When 1T-SiTe2 (-2% uniaxial strain along [11-20]) is calculated with r²SCAN+D3(BJ) (remark: without LO-TO splitting), the highest Γ-point phonon frequency is 327 cm⁻¹. When HfPdAgSn [F-43m] is calculated with HSE06 (remark: without LO-TO splitting), the highest Γ-point phonon frequency is 136 cm⁻¹. We ran PET-OMat-S (machine-learned potential) on Al4PtNi3 [Pmmm] (remark: without LO-TO splitting) and found that its highest Γ-point phonon frequency is 347 cm⁻¹. We ran HSE06 on Ni2CaMgP2 [P-3m1] (remark: without LO-TO splitting) and found that its highest Γ-point phonon frequency is 348 cm⁻¹. When CdHg4SeTe4 [R3m] (+2.4% shear strain between [11-20] and [0001]) is calculated with Stillinger-Weber (force field) (remark: without LO-TO splitting), the highest Γ-point phonon frequency is 201 cm⁻¹. When Tl2PtIBr5 [I4mm] is calculated with SevenNet-0 (machine-learned potential) (remark: without LO-TO splitting), the highest Γ-point phonon frequency is 191 cm⁻¹. When TiSi4C5 [I-4] (+1.2% biaxial strain in the (001) plane) is calculated with PBEsol (remark: without LO-TO splitting), the highest Γ-point phonon frequency is 794 cm⁻¹. We ran HSE06 on PdAuIn2 [P-3m1] (+3% biaxial strain in the (0001) plane, other dimensions held) (remark: without LO-TO splitting) and found that its highest Γ-point phonon frequency is 183 cm⁻¹. When Y3Sb2Te [P-3m1] is calculated with SevenNet-0 (machine-learned potential) (remark: without LO-TO splitting), the highest Γ-point phonon frequency is 141 cm⁻¹. We ran r2SCAN on In7PAs6 [R3m] (-1% uniaxial strain along [11-20]) (remark: without LO-TO splitting) and found that its highest Γ-point phonon frequency is 317 cm⁻¹. We ran PBEsol on AgMoTiHf [P4mm] (remark: without LO-TO splitting) and found that its highest Γ-point phonon frequency is 275 cm⁻¹. We ran LDA on BaLiSeH [P4/nmm] (remark: without LO-TO splitting) and found that its highest Γ-point phonon frequency is 644 cm⁻¹.